crystal & space group & functional & result \\
\hline
CrSbTe & P2₁3, #198 & r²SCAN & conduction-band density-of-states effective mass 1.8 mₑ; conduction-band effective DOS at 300 K 5.9e+19 cm^-3; energy of the next same-spin conduction band above the lowest conduction band 0.00 eV; energy offset to the CBM of the other spin channel 0.61 eV; effective mass of a hole (m*h) 0.52 mₑ; hole density-of-states effective mass 2.1 mₑ \\
LiTlZnTe₂ & C2/m, #12 & r²SCAN+rVV10 & conduction-band density-of-states effective mass 1.3 mₑ; conduction-band effective DOS at 300 K 3.7e+19 cm^-3; energy separation between the two lowest conduction bands 0.44 eV; effective mass of a hole (m*h) 0.85 mₑ; hole density-of-states effective mass 2.9 mₑ; effective valence band density of states (300 K) 1.2e+20 cm^-3 \\